Simulation summary

| crystal | space group | case | theory | remark | result |
|---|---|---|---|---|---|
| TiRh2 | Pnma | (001) slab, 15.6 Å slab | r²SCAN | - | workfunction 4.36 eV |
| SrTe3 | P-421m | - | WC | - | onset of the high-absorption region (α ≥ 10/μm) 1.122 eV; reflectance R at λ = 589 nm 57.69 %; refractive index at 589 nm 4.816; extinction coefficient at 589 nm 3.422; refractive index at 193 nm 1.368; extinction coefficient at 193 nm 1.927 |
| GaAl2AsSb2 | I-4m2 | (100) slab, 4.2 Å slab | HISS | - | theoretical band-gap energy 2.11 eV |
| Rb2KCoH6 | Fm-3m | (110) surface, 11.7 Å film | PBEsol | - | E_vac − E_VBM 2.62 eV |
| SrAu3Si2 | P-1 | Al substituting for Si (6-fold site), 1 in 8 | HISS | - | mean density of states in a window of roughly ±0.4 eV centred on EF 0.290 states/eV per atom |
| SrCoAsO6 | P312 | neutral Co interstitial, 27-atom cell | HSE06 | - | theoretical maximum gap around the Fermi energy 2.804 eV; theoretical energy gap between occupied and unoccupied states 2.804 eV; net spin magnetization integrated over the cell 3 μB; maximum local spin moment 0.908 μB |
| Al2B4N5P | R3 | - | GW (G₀W₀@r2SCAN) | - | theoretical direct band gap 2.912 eV |
| Ti5Pd | P4/mmm | (110) slab, 8.2 Å slab | r2SCAN+rVV10 | - | mean density of states in a window of roughly ±0.2 eV centred on EF 1.053 states/eV per atom |
| Al2Te3 | I41md | Zn_Al, substitution level 1/12 | r²SCAN | - | lattice parameter a 7.708 Å; cell parameter along the c axis 12.03 Å; average nearest-neighbor distance at the 4-coordinate dopant site 2.678 Å; lattice volume change on a per-atom basis -0.555 % |
| Ba6Pt2PdAu | R3 | - | HSE06 | - | mean density of states in a window of roughly ±0.4 eV centred on EF 0.523 states/eV per atom |
| RbTe | Pbam | Ca_Rb, substitution level 1/16 | HSE06 | - | theoretical energy gap between occupied and unoccupied states 0.133 eV; net spin magnetization integrated over the cell 1 μB; maximum local spin moment 0.155 μB |
| MgSiO3 post-perovskite | Cmcm | Sc substituting for Mg, 1 in 6 | LAK | doubtful: it includes the strain energy of another functional's geometry | ΔE_sub 0.85 eV |
| B2 VTc | - | - | r²SCAN | - | mean density of states in a window of roughly ±0.2 eV centred on EF 0.343 states/eV per atom; average electron speed at the Fermi level 6.279 10⁵ m/s |
| NiV2Se4 | - | (010) film, about 8 Å thick, with S for the outermost Se | PBEsol | - | ⟨dNN⟩ 2.303 Å; thickness d from the bottommost to the topmost atom 7.146 Å; nearest-neighbour distance from a substitution site to the rest of the slab 2.210 Å |
| OsTe2 | - | film with its surfaces parallel to the (010) planes, about 13 Å thick, with selenium in place of the outermost tellurium | HSE12+SOC | - | E_vac − E_VBM 5.30 eV |
| CoPt | P4/nmm | (001) slab, 7.2 Å slab | PBEsol | - | workfunction 5.57 eV |